Computed values

compound & theory & remark & d$_{min}$(Cu-Cu) [Å] \\
\hline
Σ67 (337)[1-10] symmetric tilt grain boundary in fcc Cu & DFT-r2SCAN & a lower structure may exist; may depend on the cell's size & 2.36 \\